Simulation summary

At the ωB97X-D3(BJ) level, the transition state of the gas-phase ligand exchange RhCl3 + Zn(C2H5)2 → Rh(C2H5)Cl2 + Zn(C2H5)Cl (singlet path) shows a d(Rh–Cl) of the breaking bond of 2.19 Å, a Mayer bond index of the breaking Rh···Cl bond of 1.06, a d(Zn–C) of the breaking bond of 1.97 Å, a Mayer bond index of the breaking Zn···C bond of 0.93, a forming Rh–C bond length of 3.87 Å and a Rh–C Mayer bond order (forming bond) of 0.00.
At the PBE0-D3(BJ) level, gaseous RhCl2 shows a Rh-Cl bond distance, center to ligand of 2.196 Å, a q(Rh) of the central atom, IAO of 0.83 e and a net atomic charge of the central rhodium atom by Bader partitioning of 0.91 e.
According to ωB97X-D3(BJ), the association complex formed by RhCl3 and Al(C2H5)3 in the gas phase before they exchange ligands to yield Rh(C2H5)Cl2 and Al(C2H5)2Cl (singlet) has a scissile Rh–Cl bond distance of 2.24 Å, a Mayer bond order for the rhodium–chlorine bond that undergoes cleavage in the reaction of 1.01, a scissile Al–C bond distance of 2.00 Å, a Mayer bond order for the aluminum–carbon bond that undergoes cleavage in the reaction of 0.65, a Rh-C bond distance (bond that forms during the reaction) of 2.30 Å and a MBO of the Rh–C bond that forms in the reaction of 0.48.
According to ωB97X-D3(BJ), an intermediate of the gas-phase silylation RhCl(CO)2 + SiHCl3 → Rh(SiCl3)(CO)2 + HCl (singlet, whose only reacting bonds are the old Rh-Cl and the new Rh-Si, off the path) has a scissile Rh–Cl bond distance of 2.29 Å, a Mayer bond order for the rhodium–chlorine bond that undergoes cleavage in the reaction of 0.89, a scissile H–Si bond distance of 2.22 Å, a Mayer bond order for the hydrogen–silicon bond that undergoes cleavage in the reaction of 0.14, a Rh-Si bond distance (bond that forms during the reaction) of 2.25 Å and a MBO of the Rh–Si bond that forms in the reaction of 0.97.
According to ωB97X-D3(BJ), the TS of the silylation RhCl3(g) + SiH4(g) → Rh(SiH3)Cl2(g) + HCl(g) (triplet path) has a d(Rh–Cl) of the breaking bond of 2.30 Å, a Mayer bond index of the breaking Rh···Cl bond of 0.84, a d(H–Si) of the breaking bond of 2.14 Å, a Mayer bond index of the breaking H···Si bond of 0.10, a forming Rh–Si bond length of 2.40 Å and a Rh–Si Mayer bond order (forming bond) of 0.74.
According to ωB97X-D3(BJ), gaseous RhCl(PF3)2⁻ (doublet, anion of: chlorobis(trifluorophosphine)rhodium) has a Rh–Cl distance of 2.353 Å, a distance from central Rh to ligand P of 2.111 Å, a smallest Cl–Rh–P bond angle of 131 deg, a maximum bond angle θ(Cl-Rh-P) of 136 deg and a θ(P–Rh–P) of 93 deg.
According to ωB97X-D3(BJ), gaseous RhCl2Br (name: bromodichlororhodium) (remark: a ground state's spin is unsure) has a distance from central Rh to ligand Cl of 2.157 Å, a Rh–Br distance of 2.289 Å, a ∠Br–Rh–Cl of 102 deg and a θ(Cl–Rh–Cl) of 106 deg.
According to ωB97X-D3(BJ), the gas-phase ligand exchange RhCl3 + Al(C2H5)3 → Rh(C2H5)Cl2 + Al(C2H5)2Cl (remark: a ground state's spin is unsure) has a Rh–Cl bond distance (reacting bond, first reactant) of 2.16 Å, a Mayer bond order of the reacting Rh-Cl bond in the first reactant of 1.09 and a first reactant's Hirshfeld charge on rhodium of 0.47 e.
According to PBE0-D3(BJ), gaseous RhCl(CO)2 has a Rh-Cl bond distance, center to ligand of 2.231 Å, a shortest centre–ligand Rh–C bond length of 1.792 Å, a d_max(Rh-C), center to ligand of 1.854 Å, a q(Rh) of the central atom, IAO of 0.44 e and a net atomic charge of the central rhodium atom by Bader partitioning of 0.59 e.
At the ωB97X-D3(BJ) level, the reactant complex for gas-phase abstraction from RhCl(CO)2 by SiCl3 to give Rh(CO)2 and SiCl4 (doublet) shows a scissile Rh–Cl bond distance of 2.26 Å, a Mayer bond order for the rhodium–chlorine bond that undergoes cleavage in the reaction of 0.95, a Si-Cl bond distance (bond that forms during the reaction) of 3.16 Å and a MBO of the Si–Cl bond that forms in the reaction of 0.03.
At the ωB97X-D3(BJ) level, vapor-phase SiH2 insertion into a bond of RhCl(CO)2 producing Rh(SiH2Cl)(CO)2 (remark: the bond is only partly broken in the product) shows a r(Rh···Cl) in the product (cleaved bond) of 2.46 Å, a Mayer bond order of the broken Rh-Cl bond in the product of 0.35, a d(Rh–Si) of the new bond in the product of 2.28 Å, a Mayer bond order (MBO) of the newly formed Rh–Si bond in the product of 0.84, a d(Si–Cl) of the new bond in the product of 2.16 Å and a Mayer bond order (MBO) of the newly formed Si–Cl bond in the product of 0.89.
According to ωB97X-D3(BJ), the saddle point for the gas-phase RhCl(CO)2 + H2O2 → Rh(OOH)(CO)2 + HCl protonolysis reaction (singlet path) has a d(Rh–Cl) of the breaking bond of 2.80 Å, a Mayer bond index of the breaking Rh···Cl bond of 0.26, a d(H–O) of the breaking bond of 1.94 Å, a Mayer bond index of the breaking H···O bond of 0.06, a forming Rh–O bond length of 1.99 Å and a Rh–O Mayer bond order (forming bond) of 0.73.
According to ωB97X-D3(BJ), the gas-phase abstraction TS connecting the reactants RhCl(CO)2 + CH3 to the products Rh(CO)2 + CH3Cl (doublet path) has a d(Rh–Cl) of the breaking bond of 2.36 Å, a Mayer bond index of the breaking Rh···Cl bond of 0.49, a forming C–Cl bond length of 2.08 Å and a C–Cl Mayer bond order (forming bond) of 0.62.
At the ωB97X-D3(BJ) level, an intermediate of the gas-phase ligand exchange RhCl(PF3)2 + Al(CH3)3 → Rh(CH3)(PF3)2 + Al(CH3)2Cl (singlet, with both the old and the new bonds) shows a scissile Rh–Cl bond distance of 2.40 Å, a Mayer bond order for the rhodium–chlorine bond that undergoes cleavage in the reaction of 0.56, a scissile Al–C bond distance of 2.22 Å, a Mayer bond order for the aluminum–carbon bond that undergoes cleavage in the reaction of 0.44, a Rh-C bond distance (bond that forms during the reaction) of 2.19 Å and a MBO of the Rh–C bond that forms in the reaction of 0.63.
At the ωB97X-D3(BJ) level, the exit-channel complex of the gas-phase RhCl3 + AlH(CH3)2 → RhHCl2 + Al(CH3)2Cl ligand exchange (singlet) shows a scissile Rh–Cl bond distance of 2.71 Å, a Mayer bond order for the rhodium–chlorine bond that undergoes cleavage in the reaction of 0.29, a scissile Al–H bond distance of 3.51 Å, a Mayer bond order for the aluminum–hydrogen bond that undergoes cleavage in the reaction of 0.00, a Rh-H bond distance (bond that forms during the reaction) of 1.50 Å and a MBO of the Rh–H bond that forms in the reaction of 0.93.
According to ωB97X-D3(BJ), the exchange reaction RhCl(CO)2(g) + AlH(CH3)2(g) → RhH(CO)2(g) + Al(CH3)2Cl(g) has a Rh–Cl bond distance (reacting bond, first reactant) of 2.24 Å, a Mayer bond order of the reacting Rh-Cl bond in the first reactant of 0.84, a first reactant's Hirshfeld charge on rhodium of 0.27 e, a d(Al–H) of the reacting bond in the second reactant of 1.59 Å, a Mayer bond order of the reacting Al-H bond in the second reactant of 0.94 and a Hirshfeld charge of the aluminum atom in the second reactant of 0.55 e.
According to ωB97X-D3(BJ), gaseous RhCl(CO)3 (name: tricarbonylchlororhodium) has a Rh–Cl distance of 2.313 Å, a minimum center–ligand bond length r(Rh–C) of 1.866 Å, a longest center-to-ligand Rh–C distance of 1.950 Å, a minimum C-Rh-C angle of 93 deg, a maximum C-Rh-C angle of 173 deg and a smallest C–Rh–Cl bond angle of 87 deg.
At the ωB97X-D3(BJ) level, RhCl(CO)2 + HN(CH3)2 → Rh(N(CH3)2)(CO)2 + HCl (protonolysis, gas phase) shows a Rh–Cl bond distance (reacting bond, first reactant) of 2.24 Å, a Mayer bond order of the reacting Rh-Cl bond in the first reactant of 0.84, a first reactant's Hirshfeld charge on rhodium of 0.27 e, a d(H–N) of the reacting bond in the second reactant of 1.01 Å and a Mayer bond order of the reacting H-N bond in the second reactant of 0.98.
At the ωB97X-D3(BJ) level, the exit-channel complex of the gas-phase RhCl(CO)2 + SiH2I2 → RhI(CO)2 + SiH2ClI ligand exchange (singlet) shows a scissile Rh–Cl bond distance of 3.48 Å, a Mayer bond order for the rhodium–chlorine bond that undergoes cleavage in the reaction of 0.06, a scissile Si–I bond distance of 3.28 Å, a Mayer bond order for the silicon–iodine bond that undergoes cleavage in the reaction of 0.08, a Rh-I bond distance (bond that forms during the reaction) of 2.57 Å and a MBO of the Rh–I bond that forms in the reaction of 0.98.
At the ωB97X-D3(BJ) level, the exchange reaction RhCl(CO)2(g) + Zn(C2H5)2(g) → Rh(C2H5)(CO)2(g) + Zn(C2H5)Cl(g) shows a Rh–Cl bond distance (reacting bond, first reactant) of 2.24 Å, a Mayer bond order of the reacting Rh-Cl bond in the first reactant of 0.84, a first reactant's Hirshfeld charge on rhodium of 0.27 e, a d(Zn–C) of the reacting bond in the second reactant of 1.96 Å, a Mayer bond order of the reacting Zn-C bond in the second reactant of 0.97 and a Hirshfeld charge of the zinc atom in the second reactant of 0.48 e.
At the ωB97X-D3(BJ) level, vapor-phase SiF2 insertion into a bond of RhCl(PF3)2 producing Rh(SiClF2)(PF3)2 shows a Rh–Cl bond distance (reacting bond, first reactant) of 2.26 Å, a Mayer bond order of the reacting Rh-Cl bond in the first reactant of 0.86 and a first reactant's Hirshfeld charge on rhodium of 0.13 e.
At the ωB97X-D3(BJ) level, the first-order saddle point on the gas-phase ligand-exchange pathway from RhCl(CO)2 + BH3 to RhH(CO)2 + BH2Cl (singlet path, step 2 of 2) shows a scissile Rh–Cl bond distance of 2.70 Å, a Mayer bond order for the rhodium–chlorine bond that undergoes cleavage in the reaction of 0.23, a scissile B–H bond distance of 1.38 Å, a Mayer bond order for the boron–hydrogen bond that undergoes cleavage in the reaction of 0.54, a Rh-H bond distance (bond that forms during the reaction) of 1.72 Å and a MBO of the Rh–H bond that forms in the reaction of 0.37.